Ge4HfTaZr2 in Pmmm, no. 47, superlattice with 2/2 periodicity by GGA-PBE -> average nearest-neighbor distance around Hf (CN = 4) 2.759 Å